Computed values

Formula; Space group; Case; Functional; Remark; Result
AlN(10-10), with one NH2 on each top Al and one H on each top N; -; band of the symmetric N-H stretch of hydrogen-bonded NH2 bonded to Al and Hf (one mode per cell) at the reacting site after the step N-H* + N-Hf(NH2)3* → (N)2Hf(NH2)2* + NH3 (earlier: HfCl4 binds at N-H and loses Cl as HCl, then NH3 replaces the grafted group's Cl with NH2, releasing HCl (three times)), 0.9 nm² cell; r²SCAN+rVV10; "not checked against measurements; the product may have lower forms"; IIR per cell (E ⊥ surface) 0.1 km/mol
bixbyite In2O3; Ia-3; Mo on In's site next to a vacancy of In, on the In site with 6 O neighbours at a mean 2.19 Å and the In site with 6 O neighbours at a mean 2.19 Å, net spin 1 μB at charge +3 and 0 μB at charge +2; HISS + one-dimensional multiphonon theory with HSE06 coupling; "one charge is never the lowest (negative U); a lower electronic state was found; other routes probably dominate; such values missed their lab check badly, and real capture can be far faster"; electron capture cross section by direct multiphonon emission at 300 K for the defect in charge state +3 3.7e-15 cm²
W(110), with half a layer of O in threefold hollows (2×1); -; "surface W atom (bonded to H, O and 10 W; 1.2 Å below the adsorbate-free surface's top heavy atom; one of 2 alike) beside the adsorbed product of the step H2 → H* + H* (H2 dissociates at a bond to H), coverage 0.88 per nm²"; r²SCAN ΔSCF on r²SCAN+rVV10 geometries; "its lab check passed, but had no case like this; the product may have lower forms"; "W 4f7/2 core-level binding energy (CLBE, Fermi-level reference, aligned to one measured peak) 31.57 eV; W 4f7/2 CLS relative to the substrate component 0.18 eV; initial-state term of ΔEB(W 4f7/2) relative to the substrate line 0.30 eV; W 4f7/2 XPS shift due to final-state effects, measured from the substrate's own peak -0.12 eV"
gas-phase oxidative addition TaHCp2 + SiH4 → TaH2(SiH3)Cp2; -; -; ωB97X-D3(BJ); -; "reaction entropy change ΔS at 298 K and a pressure of 1 bar -163.5 J/(mol K); zero-point energy correction to the reaction enthalpy 14.8 kJ mol⁻¹"
diamond-cubic germanium; -; P–P complex (PGe–PGe), charge state 0, D3d symmetry, experimental lattice parameters; r²SCAN; "the cell may be too small; may depend on the cell's size and k-points"; "average P–Ge distance over 3 neighbors for the second of the defect's two P atoms 2.354 Å; average distance between one of the two defect P atoms and 3 neighboring Ge atoms 2.354 Å; total magnetic moment (spin contribution) 0 μB"
clean CoSi2(111) surface with Si–Co–Si trilayer termination; -; "surface Co atom (bonded to 7 Si, and to Al of the adsorbate; 0.6 Å below the adsorbate-free surface's top heavy atom) beside intact adsorbed Al(NMe2)3, θ = 0.91 nm⁻²"; PBEsol ΔSCF on r²SCAN+rVV10 geometries; its lab check passed, but had no case like this; Co 2p3/2 CLS relative to the substrate component 0.02 eV
adsorbate-free (100) surface of Si0.5Ge0.5 with p(2×2)-ordered tilted dimers; -; "surface Si atom (bonded to Si and 2 Ge, and to As of the adsorbate; 0.4 Å below the adsorbate-free surface's top heavy atom) beside reacted AsH3 (split into AsH2 (on Si) and H (on Si)), θ = 0.82 nm⁻²"; r²SCAN+rVV10; "one random arrangement of the alloy; other products may be lower"; "bond distance R(Si–Si) 2.37 Å; Si-Ge bond length (min) 2.40 Å; max. Si-Ge bond distance 2.53 Å; bond length between surface Si and adsorbate As 2.39 Å"
the reaction HCOOH* → HCOO* + H* on Rh(211) precovered with 1.7 (MeCp) per nm²; -; 1.78 nm² cell; harmonic transition-state theory on r²SCAN+rVV10//rev-vdW-DF2; "the same calculation in rev-vdW-DF2 missed its lab check on clean surfaces' barriers; the layer has a lower arrangement that the search missed; the slab's lower magnetic state isn't used"; "log₁₀ of the forward rate constant kf (s⁻¹) at 200 °C 12.1; log₁₀ of the forward rate constant kf (s⁻¹) at 300 °C 12.2; log₁₀ of the forward rate constant kf (s⁻¹) at 400 °C 12.4; common logarithm of the rate constant of the back reaction in s⁻¹ per site, at 300 °C and unit coverages 1.9"
outward diffusion of S at the Si-terminated IrSi(011) surface; -; axes b < a < c, 1.3 S atoms/nm², from its most stable site 2.15 to 4.3 Å deep to that up to 2.15 Å deep; rev-vdW-DF2 + harmonic transition-state theory; "not checked against measurements; a whole plane shifted sideways, so it may depend on the slab's size"; "log₁₀(k/s⁻¹) at 200 °C -0.6; log₁₀(k/s⁻¹) at 300 °C 1.8; log₁₀(k/s⁻¹) at 400 °C 3.6"
amorphous In-Ga-Zn-O (In:Ga:Zn = 2:1:2); -; O atom (bonded to 2 In and 2 Zn at 1.99 to 2.21 Å), defect-free, melt-quenched sample 5; r²SCAN with semicore states; "such values missed their lab check; a learned potential made the glass"; NQCC C_Q for ¹⁷O 2.33 MHz
rhombohedral LAO; R-3c, #167; Au incorporated on the La sublattice (AuLa); r²SCAN with HSE06 band edges; "spin-orbit coupling matters here, and is left out; less sure for a partly filled d or f shell; r2SCAN misplaces the host's 4f levels; a lower state may be missing; the host's gap may be too narrow"; "transition level ε(2-/0) measured from the VBM 1.74 eV; transition level ε(2-/0) measured down from the CBM 3.58 eV"
SiH2I adsorbed on Si-terminated NbSi2(10-12) precovered with 16.9 Nb per nm²; -; slab cell with a surface area of 1.53 nm²; rev-vdW-DF2; "this method missed its lab check on clean surfaces; an adsorbed state may be short-lived; the layer has a lower arrangement that the search missed; the layer is metastable"; formation energy E_f with respect to gaseous SiH4, HI and H2 -3.03 eV